Calculated properties

Co4CuAgAl2 [Cmmm], +1.5% biaxial strain in the (001) plane; DFT (PBEsol); magnetic moment per atom: 0.5 μ_B/atom